Compound; Symmetry; Case; Method; Result
Si7C; No. 38; under +1.12% shear between [100] and [001]; optB86b-vdW; DOS within ~0.2 eV of EF 0.083 states/eV per atom
NbRu2Pt; P4/mmm; -; DFT (r2SCAN); "DOS within ~0.2 eV of EF 0.726 states/eV per atom; Fermi-surface average of vF 4.846 10⁵ m/s; orientationally averaged unscreened plasma frequency 6.094 eV; basal-plane Drude plasma energy ħω_p 6.348 eV; c-axis Drude plasma frequency 5.551 eV; orientation-averaged ρλ product 8.297 10⁻¹⁶ Ω m²"
Ge3Si2C; I-4m2; +1% biaxial strain in the (001) plane, other dimensions held; GFN1-xTB (tight binding); "DOS within ~0.2 eV of EF 0.049 states/eV per atom; strain energy per atom 2.574 meV atom⁻¹; direction-averaged in-plane stress σip (positive for tension) 2.081 GPa"
In4AuNi; No. 123; -; HSEsol+SOC; DOS within ~0.2 eV of EF 0.294 states/eV per atom